DFT results

α-AlF3(01-12) at its fivefold site, reaction Al* + pyridine(g) → Al(py)* (py = pyridine) at a top Al atom (originally bonded to 5 F), 1.92 nm² cell
functional: ωB97M-V//r2SCAN+rVV10
remark: not checked against measurements
reaction energy of the ligand's uptake: -2.22 eV

a-In–Ga–Zn–O with cation ratio In:Ga:Zn = 3:2:1, O atom (neighbours Ga at 1.95 Å (which has 4 O), Ga at 1.98 Å (4 O), Zn at 2.00 Å (4 O), In at 2.06 Å (4 O); 2.88 Å from the defect) at an O vacancy holding one H (charge +1; as H on metal; the missing O was bonded to 2 In, 1 Ga and 1 Zn; nearest metals Ga at 1.9 Å, Zn at 2.5 Å, In at 2.7 Å, In at 3.1 Å and In at 3.6 Å)
functional: r2SCAN
remark: such values missed their lab check; a learned potential made the glass
quadrupole coupling C_Q of ¹⁷O: 0.93 MHz
field-gradient asymmetry η: 0.34

the aqueous equilibrium [Ni(H2O)6]²⁺ + CHN4⁻ ⇌ [Ni(CHN4)(H2O)5]⁺ + H2O, ligand, in any protonation state: tetrazolate
functional: ωB97M-V/SMD//B3LYP-D4 with 12 explicit outer waters
remark: this method missed its lab check; the method's mean absolute error on like measurements is 1.8 log units
log10 of the binding constant at 25 °C: 3.5
standard Gibbs energy of reaction at 25 °C: -19.7 kJ/mol

Si(110) at 1 ML H coverage (one H on every top-layer Si), methylsilane adsorbed, 1.25 nm² surface unit cell
functional: rev-vdW-DF2//r2SCAN+rVV10
remark: not checked against measurements
molecular adsorption energy (negative if bound): -0.21 eV